First-principles data

Task: estimate the r2SCAN+rVV10 result for a neutral P atom on As's site in bare GaAs(110) surface (periodic surface cell, 1.35 nm²).
Answer: average P–host bond length in the topmost atomic layer 2.34 angstrom, ⟨d(P–host)⟩ for P in atomic layer 2 2.37 angstrom, average P–host bond length for P in the third atomic layer 2.39 angstrom, mean length of the P atom's bonds to the host (in the fourth atomic layer) 2.38 Å and d_avg of the P–host bonds with P in atomic layer 6 2.38 angstrom

Q: What does r2SCAN+rVV10 give for a neutral P atom on C's site in H-covered 4H-SiC(000-1) (0.98 nm² cell)?
A: The mean length of the P atom's bonds to the host (in the top atomic layer) is 2.24 Å and the mean length of the P atom's bonds to the host (in the top atomic layer, without that site's H) is 2.20 Å.

Q: What does r2SCAN+rVV10 give for a neutral P atom on Si's site in Si(001)-(2×1)-H surface with the in-plane lattice strained −3.0% from its unstrained value (periodic surface cell, 2.22 nm²)?
A: The average P–host bond length in the topmost atomic layer is 2.30 angstrom, the ⟨d(P–host)⟩ for P in atomic layer 2 is 2.30 angstrom, the mean length of the P atom's bonds to the host (in the third atomic layer (between the dimer rows)) is 2.33 Å, the mean length of the P atom's bonds to the host (in the third atomic layer (under a dimer row)) is 2.29 Å, the mean length of the P atom's bonds to the host (in the fourth atomic layer (between the dimer rows)) is 2.33 Å and the mean length of the P atom's bonds to the host (in the fourth atomic layer (under a dimer row)) is 2.29 Å.

Q: What does r2SCAN+rVV10 give for a neutral P atom on Si's site in adsorbate-free As-terminated Si(001) surface with 2×1 periodicity (periodic surface cell, 2.36 nm²)?
A: The mean length of the P atom's bonds to the host (in the ninth atomic layer) is 2.35 Å.